Calculated properties

PBE0-D3(BJ)/SMD//B3LYP-D4 with 12 explicit outer waters run on the aqueous half-reaction [TiCl(H2O)5]³⁺ + e⁻ ⇌ [TiCl(H2O)5]²⁺ (remark: the method's mean absolute error on like measurements is 0.19 V) finished: standard reduction potential vs SHE = 0.58 V
B3LYP-D4/C-PCM run on the second intermediate in the aqueous cleavage of the Si-Cl bond of SiCl2(OH)-Cl by water, 3 further explicit waters, in pure water, associative path; at this point: adduct finished: Si-Cl distance (bond to the leaving group) = 2.415 Å
optB88-vdW//rev-vdW-DF2 run on decomposition of chemisorbed or physisorbed CH3NH2 to surface-bound CH2NH2 and H on Co/Si-terminated CoSi(100) (remark: the same calculation in rev-vdW-DF2 missed its lab check) finished: activation barrier from the adsorbed reactant = 1.17 eV, energy of the transition state relative to the gas-phase reactant = -0.28 eV
r²SCAN+rVV10//rev-vdW-DF2 run on SiHCl3(ads) → SiCl3(ads) + H(ads) on Si-terminated tetragonal WSi2(112) (remark: not checked against measurements) finished: reaction energy (each species adsorbed separately) = -1.46 eV
transition-state theory with Eckart tunneling on PBE0-D3(BJ)//ωB97X-D3(BJ) run on the gas-phase oxidative addition Rh(Me-amd)(CO) + H2O → RhH(Me-amd)(OH)(CO), Me-amd: N,N'-dimethylacetamidinate (remark: the same calculation in ωB97M-V missed its lab check on rates; may be far slower at low pressure) finished: log10 of the rate constant in cm³ molecule⁻¹ s⁻¹ (100 °C, high-pressure limit) = -16.2, log10 of the rate constant in cm³ molecule⁻¹ s⁻¹ (200 °C, high-pressure limit) = -15.7, log10 of the rate constant in cm³ molecule⁻¹ s⁻¹ (300 °C, high-pressure limit) = -15.3, log10 of the rate constant in cm³ molecule⁻¹ s⁻¹ (400 °C, high-pressure limit) = -15.0
DD-r²SCAN run on rhombohedral perovskite lanthanum aluminum oxide, point defect V_La, most stable geometry for each charge state (remark: rough, as the host's stress is far from linear; the supercell may bias an open shell's anisotropy; not checked against measurements) finished: slope of the formation energy with tensile biaxial strain in the (001) plane (charge -2, Fermi level at the valence band top) = 56 meV/%, slope of the formation energy with tensile strain under uniaxial stress along [100] (charge -2, Fermi level at the valence band top, minimum over orientations) = -62 meV/%, slope of the formation energy with tensile strain under uniaxial stress along [100] (charge -2, Fermi level at the valence band top, maximum over orientations) = 51 meV/%
PBEsol on r²SCAN geometries run on GaSb (gallium(III) antimonide) in F-43m, 1/2[1-10](111) slip, on the shuffle plane, hole density nh = 2×10²⁰ /cm³ (free carriers) (remark: not checked against measurements) finished: unstable stacking fault energy (also relaxed sideways) = 801 mJ/m²
r2SCAN run on amorphous In-Zn oxide (In:Zn = 5:1), O atom (bonded to 3 In and 1 Zn; 3.14 Å from the defect) at an O vacancy (charge +2; the missing O was bonded to 4 In and 1 Zn; nearest metals Zn at 2.2 Å, In at 2.5 Å, In at 2.6 Å, In at 2.7 Å and In at 2.8 Å) (remark: not checked against measurements; a learned potential made the glass; without the cell's charged background, about 0.2 eV higher per unit of positive charge; with the core hole its sign may differ) finished: initial-state O 1s binding-energy shift (relative to its element's mean in the defect-free film) = 0.13 eV, initial-state O 1s binding-energy shift (relative to the same atom without the defect) = 0.19 eV
PBEsol run on the Σ19 (532)[-111] symmetric tilt grain boundary in CsCl-type RuAl (remark: not checked against measurements; may depend on the cell's size) finished: work of separation = 4.24 J/m²
r²SCAN+rVV10 run on amorphous SiO2 surface bearing 4.1 OH groups per nm², reaction [CHO2]* + Ru(EtCp)2 → EtCp* + [CHO2]Ru(EtCp) (Ru(EtCp)2 = bis(ethylcyclopentadienyl)ruthenium) at a full inhibitor layer of HCOOH (bound by HCOOH + OH* → CHO2* + H2O; 4.1 per nm²), lateral cell area: 1.45 nm² (remark: not checked against measurements; one patch of a glass that a learned potential made; the slab has a lower form) finished: reaction energy (from the separated reactants to the adsorbed products) = 1.39 eV, reaction energy (from the separated reactants to the separated products) = 2.57 eV
r2SCAN run on the Al adatom on Al/Rh-terminated CsCl-type RhAl(211), ideal cut (remark: not checked against measurements; this ideal face wouldn't be stable in equilibrium) finished: Vineyard attempt frequency (across [01-1]) = 18 THz, magnitude of the saddle's imaginary frequency (across [01-1]) = 3.6 THz
PBEsol + Boltzmann transport with a constant mean free path run on Ru2LaAs2 in I4/mmm, r2SCAN-optimized geometry (remark: the same calculation in r2SCAN missed its lab check; so anisotropic that a polycrystal's value can lie far from the mean) finished: ordinary weak-field Hall coefficient at 295 K (negative if electron-like) (field along a) = 1.90 ×10⁻¹⁰ m³/C, ordinary weak-field Hall coefficient at 295 K (negative if electron-like) (field along c) = -5.57 ×10⁻¹⁰ m³/C, ordinary weak-field Hall coefficient at 295 K (negative if electron-like) (averaged over directions) = -0.593 ×10⁻¹⁰ m³/C
PBEsol on HSE06 geometries run on α-aluminium oxide in R-3c, (V_O + Cl_O) complex, charge 0, spin 1/2, about C1 symmetry, nucleus: Cl with 4 Al at 2.17 to 2.33 Å, part of the defect, 2.27 Å from the atom with the most spin (remark: the isotropic part lacks core polarization; in a test radical the isotropic part was over 25% off the all-electron value) finished: isotropic ³⁵Cl hyperfine coupling a = 16.8 MHz, axial ³⁵Cl hyperfine coupling b (A∥ = a + 2b) = 0.91 MHz
HSE06-D3(BJ)//r²SCAN+rVV10 with a ωB97M-V cluster correction run on Si(100)-(2×1):H with one H on each dimer atom, etch step (*Si)SiH3 + *Si-H → *Si-*Si + SiH4(g), where the two that stay were already bonded before the step (SiH4 leaving, with a neighbour's H; once the site has reacted with 2 H2), lateral cell area of 1.18 nm² (remark: r2SCAN+rVV10 missed its lab check on barriers; a lower path may exist) finished: activation barrier = 2.10 eV, reverse barrier (from the adsorbed products) = 0.40 eV
ωB97M-V//ωB97X-D3(BJ) run on fragmentation of gas-phase RuF3(OH)⁺ to OH⁺ and neutral RuF3 (remark: not checked against measurements) finished: dissociation energy at 0 K = 4.96 eV
r²SCAN + T-matrix and Boltzmann transport run on 3C-carborundum, point defect F_C, q = +1, F relaxed off-site, no electron–phonon scattering, defect density 1e20 cm⁻³, T = 300 K, relaxation time approximation (remark: this method missed its lab check on dopants that give free carriers; the defect's scattering is probably a little low; may not be converged in the phonon mesh; its structure depends on the supercell's size) finished: phonon frequency (below which 50% of the heat is carried) = 1.9 THz, phonon mean free path (below which 50% of the heat is carried) = 3100 nm